DFT results

Task: estimate the PBEsol on HSE06 geometries result for an Ir-on-Ga substitution (IrGa) in ZnGaInO4 in P2/m, no. 10 (Ga and Zn ordered in rows, charge 0, spin 1, about Cs symmetry, nucleus: In with 6 O at 2.16 to 2.25 Å, 3.72 Å from the atom with the most spin).
Answer: quadrupolar coupling constant C_Q of ¹¹⁵In 201 MHz and N↑ − N↓ in the atom's Voronoi cell 0.001 electrons

Task: estimate the PBEsol on HSE06 geometries result for a W–vacancy defect pair (WIn–VIn) in cubic In2O3 (charge +1, spin 1/2, on the In site with 6 O at a mean 2.18 Å and the In site with 6 O at a mean 2.19 Å, about C1 symmetry, nucleus: In with 6 O at 2.07 to 2.30 Å, 2.3 Å from the atom with the most spin) (remark: this charge is never the stable one).
Answer: quadrupolar coupling constant C_Q of ¹¹⁵In 89.3 MHz and N↑ − N↓ in the atom's Voronoi cell -0.005 electrons